Computed values

At the TASK level, V_Ga near the Al2O3/In0.5Ga0.5As(110) interface (5.0 Å into the In0.5Ga0.5As from interface 1, the upper (110) face of In0.5Ga0.5As against Al2O3, at a site bonded to 4 As) (remark: one site in one model; shallow levels aren't counted; includes a wider rearrangement of the stack; the defect moves or rebonds away from this site) shows a stable charge with the Fermi level at the VBM of In0.5Ga0.5As of 1 e and a stable charge with the Fermi level at the CBM of In0.5Ga0.5As of -3 e. At the LAK on r2SCAN+rVV10 geometries level, 2H-phase WSe2 (P63/mmc) with 1% P-for-Se substitution (dopant concentration 3.2×10²⁰ cm⁻³) (bulk layered crystal, periodic array of neutral dopants, at the undoped r2SCAN+rVV10 lattice, no spin-orbit coupling) (remark: the same calculation in HSE06 missed its lab check; the mass is rough, as the band is strongly mixed; the sampled k-points may miss some valleys) shows an optical effective mass of the holes of 0.913 m_e and a unscreened plasma energy of 0.698 eV.